- Au6Zn8In in R-3: DFT (r2SCAN) bulk modulus 105 GPa
- orthorhombic Ta5Ge in Cmmm, #65: DFT (r2SCAN) states at Fermi level with spin-orbit coupling 0.60 per eV per atom
- orthorhombic ZrYS3 in Pnma, #62: DFT (r2SCAN) elastic constant (C44) 66.3 GPa, elastic constant (C55) 43.0 GPa, elastic constant (C66) 73.5 GPa
- cubic Zn2AuZr in F-43m, #216: DFT (r2SCAN) wavelength (dip in reflectance) 530 nm, reflectance (dip in reflectance) 44 %
- monoclinic Sc2YLi3Se6 in C2/m, #12: DFT (r2SCAN) formation energy -1.87 eV/atom
- tetragonal Sr4AsS2Cl in I4/mmm, #139: r²SCAN+rVV10 nearest neighbours (Sr–As) 2.98 Å, nearest neighbours (Sr–Cl) 3.05 Å, nearest neighbours (Sr–S) 3.05 Å
- monoclinic Ca2TiO9P2 in Cc, #9: DFT (r2SCAN) electron density of states mass 5.9 m_e, effective density of conduction states at 300 K 3.6e+20 per cm³, distance to the next conduction band 0.02 eV, hole mass 4.7 m_e, hole density of states mass 5.3 m_e, effective density of valence states at 300 K 3.1e+20 per cm³
- orthorhombic Ga3AgSr2 in Fmmm, #69: DFT (r2SCAN) volume 25.7 Å³/atom
- trigonal Al2InF9 in P321, #150: r²SCAN shifted to the HSE06 gap onset of direct absorption at 1 per μm 8.10 eV, theoretical onset above band gap 0.24 eV, onset of direct absorption at 10 per μm 8.57 eV, direct absorption at 589 nm 0.00 per μm, efficiency of an ideal solar cell 0.5 μm thick by direct absorption 0.0 %
- monoclinic BiTeO3I in P2_1/c, #14: r²SCAN+rVV10 elastic constant (C46) -3.6 GPa
- monoclinic Ir3NiO6 in P2/m, #10: r²SCAN+U states at Fermi level with spin-orbit coupling 0.38 per eV per atom
- orthorhombic Al3ZrSc2 in Imma, #74: DFT (r2SCAN) volume 19.3 Å³/atom